First-principles data

With r2SCAN meta-GGA, we obtain for the (221) B2 PdSc surface an E_surf of 1.45 J/m2.
Calculations on orthorhombic S2Sc2Se (Immm) with r²SCAN's bands fitted to HSE06's (with spin-orbit coupling) yield an input bandgap (HSE06+SOC) of 2.08 eV.
With r²SCAN+rVV10, we obtain for the (201) surface of Sb2TeSe2 (C2/m) an E_surf of 0.23 J/m2.
Calculations on the (110) surface of ThO2 (Fm-3m) with r2SCAN meta-GGA yield an E_surf of 1.24 J/m2.
With HSE06 hybrid DFT, we obtain for CuGa3As2Se2 (P-4m2) a lattice contribution to the thermal conductivity at 300 K, maximum over all directions (Boltzmann transport, HSE06) of 11.51 W/(m K).
With anisotropic Eliashberg theory in r²SCAN, we obtain for orthorhombic AsNd5Se4 (Immm) (spin-orbit: if heavy) a Tc (anisotropic Eliashberg, r2SCAN, any SOC correction included) of 1.7 K.
With DFT (PBEsol), we obtain for cubic Co2GeV (Fm-3m) a mean spin polarisation of the phonon-limited current of 68 %, a maximum spin polarization of the phonon-limited current over all directions of 68 %, a magnitude of the mean phonon-limited current spin polarization of 68 % and a phonon-limited resistivity along the most conductive direction at 300 K of 98.66 μΩ cm.
With r2SCAN meta-GGA, we obtain for tetragonal Co4La8Sr (I4/m) a net spin moment of 0.00 Bohr magnetons per atom.
Calculations on monoclinic Bi2Pd2Sr (P21/m) with r2SCAN meta-GGA yield a bulk modulus of 70 GPa.
With a calculation of effective masses (r²SCAN on HSE06's structure, without spin-orbit coupling), we obtain for monoclinic Na4P2S6 (C2/m) a magnitude of the exchange splitting of the conduction band edge of 0.00 eV, an interband spacing to the next-higher band at the electron band edge of 0.79 eV, a minimum VB1–VB2 splitting over states near the VBM of 0.20 eV, a lowest hole effective mass in any crystal direction of 0.78 m_0, a hole effective mass in the heaviest direction of 7.97 m_0 and a depth of the highest opposite-spin valence state below the valence band maximum of 0.00 eV.
With r2SCAN meta-GGA, we obtain for the (110) surface of Zr3SnO8 (P-43m) an E_surf of 1.94 J/m2.
Calculations on 1T-NbTe2 with r²SCAN+rVV10 yield a bandwidth of hyperbolic dispersion of 0.00 eV, a CIELAB chroma C*ab of 5, a L* value of 66, a redness (a*) of 5, a yellowness (b*) of 2 and a lowest principal plasma energy of 1.41 eV.